DFT results

ScPtF6 (space group P-1) by HSE -> density of states within about 0.2 eV of the Fermi level 0.453 states/eV per atom
Ca2AgAl7 (space group P4mm) by PET-OMAD-S (machine-learned potential) -> lowest optical phonon at the zone centre (negative if imaginary) 79.82 cm⁻¹
ZrRu4Zn2Ge (space group P4/mmm) by GGA-PBEsol -> computed band gap 0.00 eV
FeV5 (space group No. 123) by HSE -> formation energy 0.07 eV/atom
AlCl3 (space group R-3), at 4.5 GPa by DFT-LDA -> lowest optical phonon at the zone centre (negative if imaginary) 138.5 cm⁻¹
HgCdZn2S3Se (space group No. 6), (001) biaxial strain, ε = +2.4% by Stillinger-Weber (force field) -> volume 23.7 Å³/atom
In4CdMgO8 (space group No. 216) by GGA-PBEsol -> electron effective mass 0.20 m_e
Ag2FeInO4 (space group C2/m) by DFT-LDA (remark: doubtful: it includes the strain energy of another functional's geometry) -> formation energy -1.12 eV/atom
ZrTi5 (space group No. 189) by r²SCAN -> volume 18.3 Å³/atom
CdCa2Te2S (space group No. 71), fixed Ca2MgTe2S cell by GGA-PBEsol -> computed smallest direct gap 1.415 eV
HfS3 (hafnium trisulfide) (space group No. 11), uniaxial strain ε = +3% along [100] by optB88-vdW -> lowest optical phonon at the zone centre (negative if imaginary) 57.94 cm⁻¹
Al6AsN5 (space group No. 157) by PET-OMAD-S (machine-learned potential) -> transverse speed of sound in a polycrystal 4.996 km/s, elastic Debye temperature 723.7 K
Pb2SrCs2Se4 (space group No. 12) by r²SCAN (remark: without LO-TO splitting) -> highest zone-center phonon 178 cm-1
SnBe2SiAs4 (space group No. 82), (110) biaxial strain, ε = +1.6% by HSE -> computed smallest direct gap 1.558 eV, energy relative to the unstrained cell 5.612 meV/atom, mean in-plane stress, positive in tension 2.688 GPa
ZnCd3SeTe3 (space group No. 160), (10-10) biaxial strain, ε = -2.25% by optB88-vdW -> volume 32.6 Å³/atom
ordered Sn0.5Si0.125Ge0.375 (space group No. 8), uniaxial strain ε = +1% along [001] by PBEsol+D3(BJ) -> energy relative to the unstrained cell 0.706 meV/atom, uniaxial stress, positive in tension 0.759 GPa
TaMoCN (space group Pmn21), on the lattice of TaNbCN by PBEsol+DMFT -> largest lasting moment of a d shell in the paramagnet 0.073 μB, largest instantaneous moment of a d shell 1.724 μB, mass enhancement of the quasiparticles 1.049
Y2S2Se (space group Immm) by GGA-PBEsol (remark: without LO-TO splitting) -> highest zone-center phonon 305 cm-1
CoLuH6 (space group No. 166) by r²SCAN -> computed band gap 1.59 eV
InNiPdZn (space group No. 216) by r²SCAN -> density of states within about 0.2 eV of the Fermi level 0.445 states/eV per atom, mean Fermi velocity 7.858 10⁵ m/s, Drude plasma energy (mean over directions) 7.303 eV, resistivity times mean free path, ρλ (mean over directions) 7.781 10⁻¹⁶ Ω m²
Al5RuNbTi (space group No. 123) by BEEF-vdW -> formation energy -0.36 eV/atom
BiSb5WO12 (space group P1) by r²SCAN (remark: doubtful) -> hole mass (harmonic mean over directions) 1.192 m_e
MgCaK2As2 (space group No. 115) by r²SCAN -> lattice constant a 4.804 Å, lattice constant c 7.763 Å, density 2.710 g/cm³, mean distance to the nearest neighbour 3.031 Å
Al2In5AsSb6 (space group No. 160) by DFT-LDA (remark: doubtful: it includes the strain energy of another functional's geometry) -> formation energy -0.13 eV/atom